Calculated properties

1. CrRuF₇ (space group P-1, #2): r2SCAN+U formation energy -2.38 eV per atom
2. Sb₂Te₃ (space group Pnma, #62): r2SCAN+D4 formation energy -0.02 eV per atom; vs expt.: Sb2Te3 (rhombohedral, R-3m): formation enthalpy -56.5 kJ/mol (298 K)